NiRb2Sb2, (100)-cut slab, about 7 Å thick (on the ordered crystal's own axes), with Bi for the outermost Sb / HLE16 / conduction band minimum below the vacuum level 2.25 eV
Bi2S2Te [#160], 2D sheet, 2 layers / rev-vdW-DF2 (remark: doubtful) / conduction band minimum below the vacuum level 6.12 eV